Calculated properties

With WC, we obtain for LiSbTiSnO6 in R3 (remark: doubtful: it includes the strain energy of another functional's geometry) a mixing energy relative to LiSbSn2O6 and LiSbTi2O6 in the R3 structure of 16.27 meV/atom.